HISS predicts that substitutional N on the O site next to H in an interstitial position (N_O–H_i) in monoclinic HfO2 in P2_1/c, monoclinic (on the O site with 3 Hf neighbours at a mean 2.08 Å, net spin 1 μB at charge +3 and 0 μB at charge +2, in a metastable form at charge +3) (remark: it has rearranged away from the named sites; one charge is never the lowest (negative U); the pair isn't bound at some charges; such values missed their lab check) has an emission width at 0 K (electron capture at charge +3) of 0.64 eV.
DD-r2SCAN gives substitutional As on the Si site next to the C vacancy (As_Si–V_C) in 4H-SiC (on the hexagonal site of Si and the quasi-cubic site of C, net spin 1 μB at charge 0 and 0 μB at charge -1) (remark: such values missed their lab check) an emission width at 0 K (hole capture at charge -1) of 0.35 eV.
DD-r2SCAN gives Pt in an interstitial position (Pt_i) in beta-Si3N4 (net spin 0 μB at charge +2 and 1 μB at charge +1) (remark: the spin is unsure; a lower electronic state was found; such values missed their lab check) an emission width at 0 K (electron capture at charge +2) of 0.66 eV.
DD-r2SCAN predicts that As on Si's site next to interstitial C in diamond cubic Si in Fd-3m (net spin 1 μB at charge 0 and 0 μB at charge -1) (remark: it has rearranged away from the named sites; such values missed their lab check) has an emission width at 0 K (electron capture at charge 0) of 0.13 eV and an emission width at 0 K (hole capture at charge -1) of 0.13 eV.
HISS predicts that Au in an interstitial position (Au_i) in alpha-Al2O3 (net spin 0 μB at charge +1 and 1 μB at charge 0, in a metastable form at charge +1) (remark: one charge is never the lowest (negative U); such values missed their lab check) has an emission width at 0 K (electron capture at charge +1) of 0.64 eV and an emission width at 0 K (hole capture at charge 0) of 0.62 eV.